DFT results

Task: estimate the GAM result for the point defect Na_Ca (14-fold site) in Ca5As3 (space group No. 193) (1 out of 20).
Answer: DOS near EF (about ±0.4 eV) 0.279 states/eV per atom

Task: estimate the HSE06 result for the point defect Si_P in AlGa2N2P (space group No. 186) (1 out of 6).
Answer: DOS near EF (about ±0.4 eV) 0.051 states/eV per atom

Task: estimate the PBEsol result for GaIn6Te4Se3 (space group No. 8).
Answer: DOS near EF (about ±0.4 eV) 0.415 states/eV per atom

Q: What does r2SCAN+rVV10 give for the point defect Zn_Cu in Cu2V3 (space group No. 139) (1 out of 10)?
A: The DOS near EF (about ±0.4 eV) is 0.709 states/eV per atom.